First-principles data

At the DFT-PBE level, Cd2AsI (11-20) (#160) (9.0 Å film) (remark: doubtful: it includes the strain energy of another functional's geometry) shows an E_surf of 0.1 J/m2.
According to DFT-PBE, V_Al[0] (next to 1 As and 3 Sb) in ordered AlAs0.5Sb0.5 (#160) (28-atom cell) has an average outward breathing displacement of the defect's nearest neighbours of -0.333 Å and a maximum atomic displacement in the host lattice of 0.420 Å.
At the AM05 level, a (111) thin film of Zn3Nb (about 9 Å thick) shows a density of states within about 0.2 eV of the Fermi energy of 0.687 states/eV per atom.
At the MACE-MPA-0+D3(BJ) (machine-learned potential) level, MoWS3Te (#31) shows a cell volume per atom of 20 Å³/atom.
According to MACE-MPA-0 (machine-learned potential), V_Si[0] (site 5 of 5) in ordered Ge0.375Si0.625 (#25) (32-atom cell, Ge-rich) has a formation energy E_f of 2.7 eV.
According to DFT-PBE, the (0001) face of icosahedral boron arsenide (B6As) (7.9 Å film) has an electron affinity of 4.2 eV.
According to LAK, Sr3BaHF7 (Amm2) has a computed band gap of 4.9 eV.
According to DFT (LDA), PdCoIr2Si8 (Cmmm) has a cell volume per atom of 14 Å³/atom.
According to DFT (LDA), a 2D slab of Zn2NCl (#160) (1 layer) (remark: doubtful) has an E_vac − E_VBM of 4.5 eV.
According to DFT-PBE, HfSnSi2O8 (#2) has a cell volume per atom of 10 Å³/atom.
At the DFT-PBE level, pyrite IrTe2 (0 0 1) (13.1 Å film) shows an E_surf of 0.4 J/m2.
At the PBE+U level, PbTiO3 (Cmm2) (under +1% of biaxial strain in the (110) plane) shows a computed widest band gap in the vicinity of the Fermi level of 2.441 eV and a computed electronic gap between occupied and empty levels of 2.441 eV.